According to r²SCAN, Cs2SiSe4 [C2/m] has a hole self-trapping energy of 0.25 eV and a depth of the self-trapped hole's level of 0.78 eV.